The band of the Si-F stretch of F bonded to Si (the higher in wavenumber of 2 such; one mode per cell) on amorphous Si3N4 with 4.3 F and 4.3 NH per nm² (1.2 nm² cell) was studied in DFT (PBEsol) (remark: not checked against measurements; one small patch, and a learned potential made the glass; rough, from few k-points), where its I$_{IR}$ per cell (in-plane, x + y) equals 110 km/mol. Within r²SCAN+rVV10, the band of the bend of OH bonded to Si (mixed with the Si-O stretch of OH bonded to Si; motion of the slab's own bonds; the 3rd highest in wavenumber of 3 such; one mode per cell) at the reacting site after the step O-H* + Mo(NtBu)2(NMe2)2 → O-Mo(NtBu)2(NMe2)* + HNMe2 on α-cristobalite SiO2(101) with 4.9 single silanols per nm² (1.6 nm² cell) (remark: not checked against measurements; the product may have lower forms) is found to have an out-of-plane IR intensity per cell of 71 km/mol. The band of the antisymmetric Sn-Cl stretch of Cl bonded to Sn (2 modes per cell) at the reacting site after the step SnCl4(g) → SnCl3* + Cl* (at two bonded surface atoms (bare Si and bare Si)) on (110)-oriented silicon with hydrogen surface termination outside the reaction site (1.3 nm² cell) was studied in rev-vdW-DF2 (remark: not checked against measurements; the product may have lower forms), where its out-of-plane IR intensity per cell equals 4.8 km/mol. Within rev-vdW-DF2, the band of the antisymmetric deformation of CH3 bonded to Si (mixed with the antisymmetric deformation of CH3 bonded to Ru and Si; 2 modes per cell) at the reacting site before the step Cl* + SiMe3* → SiMe3Cl (earlier: SiMe3Cl dissociates at its bond to Cl) on Ru(0001) with no preadsorbed species (1.0 nm² cell) (remark: not checked against measurements) is found to have an out-of-plane IR intensity per cell of 0.4 km/mol. The band of the twist of SiH2 bonded to two O (mixed with the bend of OH bonded to two Zn; one mode per cell) at the reacting site after the step O-H* + O-SiH2(NEt2)* → (O)2SiH2* + HNEt2 (earlier: SiH2(NEt2)2 binds at O-H and loses NEt2 as HNEt2) on amorphous InGaZnO$_4$ with 6.9 OH/nm² (1.2 nm² cell) was studied in DFT (PBEsol) (remark: not checked against measurements; one small patch, and a learned potential made the glass; the product may have lower forms; rough, from few k-points), where its I$_{IR}$ per cell (in-plane, x + y) equals 22 km/mol. The band of the bend of OH bonded to Hf and In (the higher in wavenumber of 2 such; one mode per cell) at the reacting site after the step O-H* + InMe3 → O-InMe2* + CH4 on hydroxylated ($\bar{1}$11) surface of monoclinic HfO$_2$ with 2.3 terminal OH/nm² and 2.3 bridging OH/nm² (1.3 nm² cell) was studied in DFT (PBEsol) (remark: not checked against measurements; another conformer than in r2SCAN+rVV10; noisy force constants; the product may have lower forms), where its out-of-plane IR intensity per cell equals 47 km/mol. The band of the Ir-Si stretch of Si bonded to three C and Ir (mixed with the skeletal bend at Si bonded to three C and Ir; one mode per cell) at the reacting site after the step SiHMe3 → SiMe3* + H* on Ir(111) with no preadsorbed species (1.0 nm² cell) was studied in r²SCAN+rVV10 (remark: not checked against measurements; the product may have lower forms), where its out-of-plane IR intensity per cell equals 14 km/mol.